Simulation summary

* SnAlAgTe4 (space group I-4), neutral Te vacancy defect (Vac_Te), 35-atom cell, from the pure elements: WC (remark: doubtful: it includes the strain energy of another functional's geometry) E_f 1.57 eV
* Zn2AuPt3 (space group P4/mmm), neutral Pt vacancy defect (Vac_Pt) (next to 4 Pt and 8 Zn), 24-atom cell, from the pure elements: DFT-HSE06 (remark: doubtful: it includes the strain energy of another functional's geometry) E_f 1.33 eV
* Ga2In2AsSb3 (space group Pm), neutral antisite Sb on the Ga sublattice (Sb_Ga) (next to 4 Sb), 32-atom cell, from the pure elements: MACE-MPA-0 (machine-learned potential) E_f 1.16 eV
* AlCr2VB4 (space group Pmmm), neutral N interstitial (N_i), 32-atom cell, from the pure elements: DFT-PBEsol E_f 0.12 eV
* Al6Ni5Pt (space group Pmmm), neutral antisite Pt on the Al sublattice (Pt_Al) (next to 6 Al and 8 Ni), 24-atom cell, from the pure elements: DFT-r2SCAN E_f 0.61 eV
* Al3Cu2Sc (space group P6/mmm), neutral antisite Sc on the Cu sublattice (Sc_Cu), 36-atom cell, from the pure elements: DFT (LDA) (remark: doubtful: it includes the strain energy of another functional's geometry) E_f 1.38 eV
* Al2Pt3Ca (space group P6/mmm), neutral Pt vacancy defect (Vac_Pt), 36-atom cell, from the pure elements: DFT-PBEsol E_f 2.50 eV
* In4Se3S (space group P-3m1), neutral S vacancy defect (Vac_S), 48-atom cell, from the pure elements: r²SCAN+rVV10 E_f 2.92 eV
* InHf4N3 (space group P6_3/mmc), neutral H interstitial (H_i), 48-atom cell, from the pure elements: DFT-r2SCAN E_f 0.20 eV
* Pt5Mg2Sb (space group Pbam), neutral antisite Mg on the Sb sublattice (Mg_Sb), 32-atom cell, from the pure elements: MACE-MPA-0 (machine-learned potential) E_f -0.89 eV
* AgPtSr4 (space group P4/mmm), neutral Sr vacancy defect (Vac_Sr), 24-atom cell, from the pure elements: PET-OMAD-S (machine-learned potential) E_f 0.86 eV
* GaInSeTe (space group P3m1), neutral antisite In on the Ga sublattice (In_Ga) (site 3 of 3), 36-atom cell, from the pure elements: rVV10 E_f -0.10 eV